Within r2SCAN meta-GGA, Cs2NaLiTeSe (I2_12_12_1, No. 24) is found to have a hole effective mass mh* harmonically averaged over directions of 0.981 m_0, a highest Gamma-point phonon wavenumber of the calculated cell of 269.8 cm-1 and a Cs2NaLiTe2–Cs2NaLiSe2 mixing energy (P-4m2 endmembers as reference) of 11.47 meV/atom.
ZrNbAl4 (F-43m, No. 216) was studied in HSE06 hybrid DFT, where its formation energy from the elements equals -0.5 eV atom⁻¹.
GaAl3N2P2 (P3m1, No. 156) (+1.5% biaxial strain in the (0001) plane) was studied in vdW-DF2 (remark: without LO-TO splitting), where its highest phonon wavenumber at q = 0 (without LO–TO splitting) equals 653 cm-1.
magnesium silicon nitride (Cm, No. 8) was studied in RPA@r2SCAN, where its formation energy from the elements equals -1.2 eV atom⁻¹.